Computed values

AlMo in Pmma; DFT-r2SCAN; calculated band gap 0.00 eV
AuF₂ in Cmce, +2% uniaxial strain along [001]; optB88-vdW; density of states within about 0.2 eV of the Fermi level 0.512 states/eV per atom; energy relative to the unstrained cell 0.305 meV/atom; uniaxial stress, positive in tension 0.408 GPa
Sn₂LaBaO₆ in Fm3̄m, on the lattice of BaLaAl2O6; LDA (VWN) (remark: doubtful: the average over energy may be far from the value at the Fermi level itself, and can even change the other way); density of states within about 0.2 eV of the Fermi level 0.727 states/eV per atom
Sn₃TiS₃Se₅ in P3m1, -0.8% uniaxial strain along [1-100]; optPBE-vdW; energy relative to the unstrained cell 0.491 meV/atom; uniaxial stress, positive in tension -0.797 GPa
Ga₂Se₃ in I4₁md; GW (G0W0@r2SCAN); calculated band gap 3.21 eV; vs expt.: Ga2Se3 (β, Cc): band gap = 1.96 eV (300 K, indirect, electroabsorption)
HfNi2Ga in Fm-3m, on the lattice of TiNi2Ga; DFT-r2SCAN; magnetic moment 0.00 μB per atom
GaSb₂O₄Br in P4/mmm; r2SCAN+D4; volume 14.7 Å³ per atom
MgPt2In in I4/mmm; DFT-PBEsol; density of states within about 0.2 eV of the Fermi level 0.234 states/eV per atom; mean Fermi velocity 10.42 10⁵ m/s
BaSr2ZnSi2O8 in P-3m1; DFT-r2SCAN; static dielectric constant 17.1
RhCsSe₂ in P3̄m1; PET-OMat-S (machine-learned potential); shear modulus (Hill average) 26.28 GPa; Young's modulus (Hill average) 67.10 GPa; elastic constant C11 93.45 GPa; elastic constant C12 32.35 GPa; elastic constant C13 28.23 GPa; elastic constant C33 86.50 GPa
AlB2P2As in I-4m2, +1.5% biaxial strain in the (100) plane; DFT-r2SCAN; lowest optical phonon at the zone centre (negative if imaginary) 162.5 cm⁻¹; mean lattice thermal conductivity at 300 K 111.6 W/(m K); lattice thermal conductivity across the c axis at 300 K 133.0 W/(m K); mean lattice thermal conductivity at 300 K with a single isotope of each element 113.9 W/(m K)
ordered Hf₀.₅Ti₀.₅GeO₄ in I4̄, at 4 GPa; DFT-HSE06; calculated band gap 4.38 eV
SnAuNi₂ in Fm3̄m; PBEsol+DMFT; largest lasting moment of a d shell in the paramagnet 0.055 μB; largest instantaneous moment of a d shell 0.946 μB; mass enhancement of the quasiparticles 1.342
AlRh₆Mo in P4/mmm; DFT-PBEsol; phonon-limited resistivity at 300 K 13.2 μΩ cm
Bi₂Pb₃Te₆ in R3̄m; SCAN+rVV10; hole mass (harmonic mean over directions) 0.099 m_e
AuSr₂ in I4/mmm; DFT-PBEsol (remark: without LO-TO splitting); highest zone-center phonon 129 cm⁻¹
PdYMgSi₂ in F222; vdW-DF3-opt2; density of states within about 0.4 eV of the Fermi level 0.242 states/eV per atom
MgCu2GeTe2Se2 in Fmm2; PET-OMAD-S (machine-learned potential); formation energy -0.33 eV per atom
MgCuF4 in P21/c; r2SCAN+SOC; calculated band gap 1.33 eV
ZnRb₂Br₄ in I4/mmm; PET-MAD-S 1.6 (machine-learned potential); formation energy -1.68 eV per atom
CaMnF6 in R-3, +1% biaxial strain in the (0001) plane; SevenNet-l3i5 (machine-learned potential); lowest optical phonon at the zone centre (negative if imaginary) 38.70 cm⁻¹
Ru₃VO₈ in Immm; DFT-r2SCAN; volume 10.3 Å³ per atom
ordered CuIn₀.₅Al₀.₅S₂ in I4̄2m; WC; calculated smallest direct gap 0.472 eV
ordered GaP₀.₇₅As₀.₂₅ in P3m1, -1% biaxial strain in the (11-20) plane; GFN1-xTB (tight binding); energy relative to the unstrained cell 1.948 meV/atom; mean in-plane stress, positive in tension -1.381 GPa